DFT results

crystal, case, functional, remark, result
"rearranged form of amorphous Si3N4 with F and NH, after replacing 1.7 N per nm² by 3 F each", in-plane supercell area: 1.16 nm2, r2SCAN+rVV10, "a rebuilt layer, which a real surface needn't reach; one patch of a glass that a learned potential made", "average Bader atomic charge before the modification, for lifted surface Si bonded to 2 of the added F 3.19 e; mean Bader charge after the modification, lifted surface Si bonded to 2 F of the added atoms 3.30 e; mean d(Si–N) of intact back bonds before modification (lifted surface Si bearing 2 added F) 1.702 Å; mean intact Si–N back-bond length after modification for a raised surface Si atom bound to 2 added F 1.753 Å"
initially clean Pt(111) after adsorption of 30.0 O atoms per nm², in-plane supercell area: 0.80 nm2, r2SCAN+rVV10, "a rebuilt layer, which a real surface needn't reach; r2SCAN+rVV10's magnetism here may be an artefact", "average Bader atomic charge before the modification, for lifted surface Pt bonded to 6 of the added O -0.05 e; mean Bader charge after the modification, lifted surface Pt bonded to 6 O of the added atoms 1.56 e; mean length before the modification step of the back bonds to platinum that remain intact, at a lifted surface platinum atom bonded to 6 of the added oxygen atoms 2.776 Å; avg. d(Pt–Pt) of intact backbonds after modification (lifted surface Pt bound to 6 added O) 3.212 Å"
"initially bare Cu(111), after adsorbing 9.1 O per nm²", 0.66 nm² cell, r2SCAN+rVV10, "a rebuilt layer, which a real surface needn't reach", "q_Cu from Bader analysis before modification, averaged over surface Cu that will bond to 1 added O 0.01 e; average Bader charge on surface Cu atoms with 1 added O, after surface modification 0.24 e; average initial length of the Cu–Cu back bonds left unbroken by the modification, for surface Cu atoms that bond to 1 added O 2.514 Å; ⟨d(Cu–Cu)⟩ of the intact back bonds after modification for surface Cu bonded to 1 of the added O atoms 2.577 Å"
"initially bare monoclinic ZrO2(-111), after adsorbing 6.8 HCl per nm²", 1.33 nm² cell, r2SCAN+rVV10, "a rebuilt layer, which a real surface needn't reach", "q_O from Bader analysis before modification, averaged over surface O that will bond to 1 added H -1.36 e; average Bader charge on surface O atoms with 1 added H, after surface modification -1.34 e; starting mean length of the surviving O–Zr back bonds at surface O to which 1 added H will be bonded 2.212 Å; mean bond distance from surface O carrying 1 added H to its back-bonded Zr neighbours, intact bonds, after modification 2.251 Å"